Computed values

Compound, System, Method, Result
"ruthenium (0001) (clean starting surface, added chlorine coverage 1.3 nm⁻²)", "recoil ejection of RuCl from the surface, kick along the outward normal to the group fragment of 1 Ru and 1 Cl as a whole with ligands that it shared with its neighbours, which has 9 Ru-Ru and 2 Cl-Ru bonds to the surface and whose Ru lies 1.95 Å below the highest atom, 0.76 nm² cell at 0 K, one trajectory after a recoil of 8.844 eV", r2SCAN molecular dynamics, largest displacement in the slab (as the fragment of 1 Ru and 1 Cl comes clear) 0.12 Å
Si(110):H (1 H per top Si) after H → F exchange at 0.8 sites/nm², "recoil ejection of SiF from the surface, kick along the outward normal to the group SiF as a whole, which has 3 Si-Si bonds to the surface and whose Si lies 1.31 Å below the highest atom, 1.25 nm² cell at 0 K, one trajectory after a recoil of 10.1 eV", r2SCAN molecular dynamics, displacement of the most displaced slab atom as the departing SiF clears the surface 0.54 angstrom